First-principles data

bixbyite O3Y2, fluorine on the oxygen site next to nitrogen on the oxygen site, charge -1, spin 1/2, about C1 symmetry, nucleus: Y with 5 O at 2.23 to 2.36 Å and 1 F at 2.32 Å, with the most spin by PBEsol on HSE06 geometries (remark: hardly checked against measurements for such a metal; this charge is never the stable one; the orbital term is left out, and may be large; the isotropic part lacks core polarization) => isotropic ⁸⁹Y hyperfine coupling a -35.1 MHz, axial ⁸⁹Y hyperfine coupling b (A∥ = a + 2b) -2.87 MHz